Computed values

We ran SevenNet-0 (machine-learned potential) on WC-type NbN (space group P-6m2) (+2.25% biaxial strain in the (0001) plane) (remark: without LO-TO splitting) and found that its highest optical phonon frequency at Γ is 551 cm⁻¹.
When TiNb5W2C4 (space group Pm) is calculated with PET-MAD-S 1.6 (machine-learned potential) (remark: without LO-TO splitting), the highest optical phonon frequency at Γ is 648 cm⁻¹.
When Ge (space group P43212) (+1.2% uniaxial strain along [110]) is calculated with Tersoff (force field) (remark: without LO-TO splitting), the highest optical phonon frequency at Γ is 289 cm⁻¹. When unstrained Ge (diamond, Fd-3m) is measured, the highest zone-centre phonon is 300.7 cm⁻¹ (single crystal, 298 K, Raman scattering).
We ran DFT-r2SCAN on Bi2 Th1 (space group P4/nmm, tetragonal) (remark: without LO-TO splitting) and found that its highest optical phonon frequency at Γ is 110 cm⁻¹.
When Ni3 Pd1 Si4 (space group Pm, monoclinic) is calculated with MACE-MPA-0 (machine-learned potential) (remark: without LO-TO splitting), the highest optical phonon frequency at Γ is 374 cm⁻¹.
When rhombohedral LaGaO₃ is calculated with MACE-MPA-0 (machine-learned potential) (remark: without LO-TO splitting), the highest optical phonon frequency at Γ is 660 cm⁻¹.
When Ge2Si (space group C2/m) (+1% biaxial strain in the (001) plane) is calculated with Tersoff (force field) (remark: without LO-TO splitting), the highest optical phonon frequency at Γ is 486 cm⁻¹.
We ran PET-OMat-S (machine-learned potential) on Cu1 Ta1 (space group Pm3̄m, cubic) (P4/mmm symmetry prior to optimization) (remark: without LO-TO splitting) and found that its highest optical phonon frequency at Γ is 155 cm⁻¹.